DFT results

A Ga atom (with a share of the trapped electrons; neighbours O at 1.94, 1.95 and 1.95 Å; nearest metal Zn at 2.35 Å; 2.52 Å from the defect) at interstitial H (charge -1; as a hydroxyl; nearest metals Ga at 2.5 Å, Zn at 2.6 Å, Zn at 2.7 Å, Ga at 2.7 Å and Ga at 3.6 Å) in amorphous gallium-zinc oxide (1:1 Ga:Zn) was studied in HSE06 on r2SCAN geometries (remark: such values missed their lab check; a learned potential made the glass; metals trap two of the electrons; includes a lasting rearrangement of the glass), where its NQCC C_Q for Ga-71 equals -36.2 MHz and its electric field gradient asymmetry parameter equals 0.28.
A Ga atom (bonded to 4 O; 3.68 Å from the defect) at an O vacancy holding two H (charge 0; as two H on metals; the missing O was bonded to 3 Ga; nearest metals Ga at 1.7 Å, Ga at 2.1 Å, Ga at 2.9 Å, Ga at 3.2 Å and Ga at 3.5 Å) in amorphous-phase Ga₂O₃ was studied in LAK on r2SCAN geometries (remark: such values missed their lab check; a learned potential made the glass), where its NQCC C_Q for Ga-71 equals -25.9 MHz.
Within LAK on r2SCAN geometries, a Ga atom (bonded to 4 O at 1.82 to 1.98 Å) in amorphous In-Ga-Zn oxide (In:Ga:Zn = 3:1:1) (defect-free, quenched sample 5) (remark: such values missed their lab check; a learned potential made the glass) is found to have a NQCC C_Q for Ga-71 of 26.5 MHz.
Within r2SCAN with semicore states, a Ga atom (bonded to 5 O at 1.83 to 2.05 Å) (the higher in coupling of 2 such) in amorphous gallium-zinc oxide (5:1 Ga:Zn) (sample 8, generated by quenching, no defect introduced) (remark: such values missed their lab check; a learned potential made the glass) is found to have a NQCC C_Q for Ga-71 of -16.5 MHz.
A Ga atom (bonded to 4 O at 1.84 to 1.88 Å) in amorphous Ga-Zn oxide (Ga:Zn = 2:1) (defect-free, quenched sample 5) was studied in LAK on r2SCAN geometries (remark: such values missed their lab check; a learned potential made the glass), where its NQCC C_Q for Ga-71 equals 33.0 MHz.
A Ga atom (bonded to 4 O; to 5 O without the defect; 2.58 Å from the defect) at interstitial H (charge -1; as H on metal; nearest metals Ga at 1.5 Å, Ga at 2.6 Å, Ga at 2.7 Å, In at 2.8 Å and Ga at 3.1 Å) in amorphous indium-gallium oxide (1:5 In:Ga) was studied in LAK on r2SCAN geometries (remark: such values missed their lab check; a learned potential made the glass; usually not the lowest form at this charge; includes a lasting rearrangement of the glass), where its NQCC C_Q for Ga-71 equals -14.4 MHz.
A Ga atom (bonded to 4 O; 3.44 Å from the defect) at an O vacancy with one H 2.0 Å away (charge -1; as H on metal; the missing O was bonded to 1 In and 2 Ga; the metals nearest to the vacant site are Ga at 1.5 Å, In at 1.6 Å, Ga at 2.3 Å, Ga at 3.3 Å and Zn at 3.6 Å) in amorphous phase of In-Ga-Zn-O with 1:4:1 cation stoichiometry was studied in HSE06 on r2SCAN geometries (remark: such values missed their lab check; a learned potential made the glass; metals trap two of the electrons, and in HSE06 such forms are almost never as stable as charge +1; the sign means little, as η is near 1), where its NQCC C_Q for Ga-71 equals 4.5 MHz.
A Ga atom (bonded to 4 O; 2.70 Å from the defect) at interstitial H (charge -1; as a hydroxyl; nearest metals Ga at 2.3 Å, Ga at 2.6 Å, Zn at 2.6 Å, Ga at 2.7 Å and In at 2.9 Å) in amorphous phase of In-Ga-Zn-O with 3:2:1 cation stoichiometry was studied in LAK on r2SCAN geometries (remark: such values missed their lab check; a learned potential made the glass; it may ionize in a larger cell; metals trap two of the electrons, and in HSE06 such forms are almost never as stable as charge +1), where its NQCC C_Q for Ga-71 equals 13.7 MHz.
A Ga atom (neighbours O at 1.80, 1.82, 1.86 and 1.89 Å; nearest metal Zn at 2.90 Å; 3.65 Å from the defect) at interstitial H (charge +1; as a hydroxyl; nearest metals Ga at 2.6 Å, In at 2.7 Å, In at 2.7 Å, Ga at 3.0 Å and Zn at 3.4 Å) in amorphous-phase InGaZnO₄ was studied in LAK on r2SCAN geometries (remark: such values missed their lab check; a learned potential made the glass; includes a lasting rearrangement of the glass), where its NQCC C_Q for Ga-71 equals 13.6 MHz and its electric field gradient asymmetry parameter equals 0.85.
A Ga atom (neighbours O at 1.84, 1.89 and 1.91 Å; H at 1.52 Å; nearest metal Ga at 2.68 Å; 1.52 Å from the defect) at an O vacancy holding one H (charge -1; as H on metal; the missing O was bonded to 2 In and 2 Ga; nearest metals In at 1.8 Å, Ga at 2.0 Å, In at 2.1 Å, Ga at 2.5 Å and Ga at 3.7 Å) in amorphous indium-gallium oxide (1:2 In:Ga) was studied in LAK on r2SCAN geometries (remark: such values missed their lab check; a learned potential made the glass; metals trap two of the electrons, and in HSE06 such forms are almost never as stable as charge +1; the sign means little, as η is near 1), where its NQCC C_Q for Ga-71 equals 27.9 MHz and its electric field gradient asymmetry parameter equals 0.94.
A Ga atom (bonded to 4 O; 3.13 Å from the defect) at interstitial H (charge -1; as H on metal; nearest metals Zn at 1.6 Å, Zn at 1.7 Å, Ga at 3.0 Å, Ga at 3.1 Å and Zn at 3.6 Å) in amorphous phase of In-Ga-Zn-O with 1:1:4 cation stoichiometry was studied in r2SCAN meta-GGA (remark: such values missed their lab check; a learned potential made the glass; usually not the lowest form at this charge), where its NQCC C_Q for Ga-71 equals 15.5 MHz and its electric field gradient asymmetry parameter equals 0.82.
Within r2SCAN with semicore states, a Ga atom (bonded to 4 O at 1.82 to 1.91 Å) (the lower in coupling of 2 such) in amorphous In-Ga-Zn oxide (In:Ga:Zn = 2:3:1) (defect-free, quenched sample 7) (remark: such values missed their lab check; a learned potential made the glass) is found to have a NQCC C_Q for Ga-71 of -13.6 MHz.